{"compound": "ordered In₀.₅Al₀.₅YN₂", "space_group": "I4̄", "method": "GW (G0W0 from PBE)", "calculated energy gap [eV]": 2.6}
{"compound": "ZrPdNiGe", "space_group": "F4̄3m", "method": "HSE06 hybrid DFT", "remark": "doubtful: the cell is unstable against strain in DFT", "elastic modulus C11 [GPa]": 163.3, "elastic modulus C12 [GPa]": 170.5, "elastic modulus C44 [GPa]": -0.77}
{"compound": "Al2Ga2TiO8", "space_group": "C2/m", "method": "HSEsol", "average volume per atom [Å3/atom]": 11}
{"compound": "TaCuCo₄", "space_group": "F4̄3m", "method": "TM", "calculated energy gap [eV]": 0.0}
{"compound": "InGa₅PSb₅", "space_group": "Pmm2", "method": "r2SCAN meta-GGA", "remark": "doubtful: the gap is so narrow that the bands may be inverted", "hole effective mass (harmonic mean over directions) [m₀]": 0.056}
{"compound": "Sc₄PSe₃", "space_group": "Pm3̄m", "system": "biaxially strained by +1% in the (111) plane", "method": "HSE03", "frequency of the lowest Γ-point optical mode (negative values denote imaginary frequencies) [cm⁻¹]": 78.46}
{"compound": "ZnAl₂SeTe₃", "space_group": "P1", "system": "-0.75% uniaxial deformation along [001]", "method": "r2SCAN meta-GGA", "ΔE vs. the undeformed cell [meV/atom]": 0.307, "uniaxial stress σ (positive in tension) [GPa]": -0.448}
{"compound": "ordered CaS₀.₅Se₀.₅", "space_group": "P4/mmm", "method": "r2SCAN meta-GGA", "calculated density [g/cm^3]": 3.222, "⟨dNN⟩ [angstrom]": 2.910, "lattice constant a [angstrom]": 4.115, "unit-cell edge length c [angstrom]": 5.819, "average Ca-site bond length (6 nearest neighbors) [angstrom]": 2.910}
{"compound": "IrPtAg₂Cu₆", "space_group": "Pm", "method": "HSE06 hybrid DFT", "remark": "doubtful", "alloy formation enthalpy from the R3m parent compounds PtAgCu₃ and IrAgCu₃ [meV/atom]": 7.357}
{"compound": "ordered In₀.₅Ga₀.₅P₀.₂₅As₀.₇₅", "space_group": "P3m1", "method": "HSE06 hybrid DFT", "calculated energy gap [eV]": 0.6}
{"compound": "ordered ZnS₀.₂₅Se₀.₅Te₀.₂₅", "space_group": "I4̄2m", "system": "-1% uniaxial deformation along [001]", "method": "BEEF-vdW", "calculated energy gap [eV]": 1.2}
{"compound": "PbSiCSn", "space_group": "P3m1", "method": "HSE06 hybrid DFT", "calculated energy gap [eV]": 0.0}
{"compound": "CdSn", "space_group": "Pm-3m", "system": "on the lattice of InSn", "method": "DFT (PBEsol)", "density of states within about 0.2 eV of the Fermi energy [states/eV per atom]": 0.497, "Fermi velocity averaged over the Fermi surface [10⁵ m/s]": 11.94}
{"compound": "Cd3Zn3S4Te2", "space_group": "P3m1", "method": "r2SCAN meta-GGA", "formation enthalpy [eV per atom]": -0.7}
{"compound": "InGaAl₂N₃Sb", "space_group": "Pm", "system": "in the InGaAl₂N₃As lattice", "method": "r2SCAN meta-GGA", "remark": "without LO-TO splitting", "highest optical phonon frequency at Γ [cm⁻¹]": 648}
{"compound": "RbNa₂CuO₂", "space_group": "I4/mmm", "system": "in the CsNa₂CuO₂ lattice", "method": "DFT (PBEsol)", "mean high-frequency relative permittivity": 3.558, "long-wavelength index of refraction (isotropic average)": 1.886, "optical anisotropy Δn (ne − no)": 0.039, "frequency of the lowest Γ-point optical mode (negative values denote imaginary frequencies) [cm⁻¹]": -25.92}
{"compound": "Hf₃S₂Se₃Te", "space_group": "P3m1", "system": "biaxially strained by -2.4% in the (0001) plane", "method": "rVV10", "average volume per atom [Å3/atom]": 25}
{"compound": "Ca₂AuSb", "space_group": "Fm3̄m", "method": "r2SCAN meta-GGA", "frequency of the lowest Γ-point optical mode (negative values denote imaginary frequencies) [cm⁻¹]": 43.88}
{"compound": "ordered GaP₀.₈Sb₀.₂", "space_group": "Imm2", "system": "biaxially strained by -0.5% in the (100) plane", "method": "r2SCAN meta-GGA", "frequency of the lowest Γ-point optical mode (negative values denote imaginary frequencies) [cm⁻¹]": 62.23}
{"compound": "GaWO₄F", "space_group": "P4/nmm", "method": "HSE06+BSE", "ground-state direct-exciton binding energy [eV]": 1.449, "photon energy of the first optically allowed exciton resonance [eV]": 4.319, "refractive index at λ = 589 nm from the Bethe–Salpeter equation": 1.871}
{"compound": "RbBrF₂", "space_group": "P6₃/mmc", "method": "HSE06+BSE", "ground-state direct-exciton binding energy [eV]": 3.674, "photon energy of the first optically allowed exciton resonance [eV]": 3.269}
{"compound": "half-Heusler TaPtGa", "system": "-1% uniaxial deformation along [110]", "method": "DFT (PBEsol)", "ΔE vs. the undeformed cell [meV/atom]": 1.271, "uniaxial stress σ (positive in tension) [GPa]": -2.061}
{"compound": "ordered BaZr₀.₅Ti₀.₅N₂", "space_group": "P4mm", "system": "biaxially strained by -1.2% in the (001) plane", "method": "DD-RSH-CAM", "calculated lowest direct bandgap [eV]": 2.414}
{"compound": "ScV₃O₆", "space_group": "R3", "method": "PBEsol+SOC", "calculated energy gap [eV]": 0.0}
{"compound": "Ta₄WRu₃", "space_group": "P4/mmm", "method": "MACE-MPA-0 (machine-learned potential)", "bulk modulus B0 [GPa]": 239}
{"compound": "ordered Mg₀.₅Cd₀.₅S", "space_group": "P4̄m2", "system": "biaxially strained by -3.6% in the (001) plane", "method": "r2SCAN meta-GGA", "εzz (z normal to the (001) plane) [%]": 5.052}
{"compound": "RbTaF₆", "space_group": "Fm3̄m", "system": "+2% uniaxial deformation along [001]", "method": "HISS", "calculated energy gap [eV]": 9.9}
{"compound": "HfAuGa", "space_group": "F-43m", "method": "r2SCAN meta-GGA", "Γ-point frequency of the computational cell's topmost phonon branch [cm⁻¹]": 193.6}
{"compound": "Ba3Ti2S7", "space_group": "I4/mmm", "system": "at 1 GPa", "method": "HSE06 hybrid DFT", "remark": "doubtful", "calculated lowest direct bandgap [eV]": 0.763}
{"compound": "ordered ZrTaSi₀.₅Ge₀.₅", "space_group": "Imma", "system": "biaxially strained by -1% in the (001) plane", "method": "DFT (PBEsol)", "frequency of the lowest Γ-point optical mode (negative values denote imaginary frequencies) [cm⁻¹]": 58.90}
{"compound": "ordered Ni₅Sn₀.₅Si₀.₅", "space_group": "C2/m", "method": "HSE06 hybrid DFT", "remark": "doubtful: the cell isn't fully relaxed", "formation enthalpy [eV per atom]": -0.2}
{"compound": "WRu₃Si₄", "space_group": "R3", "system": "sheared by +0.75% between the [112̄0] and [11̄00] axes", "method": "r2SCAN meta-GGA", "frequency of the lowest Γ-point optical mode (negative values denote imaginary frequencies) [cm⁻¹]": 139.1}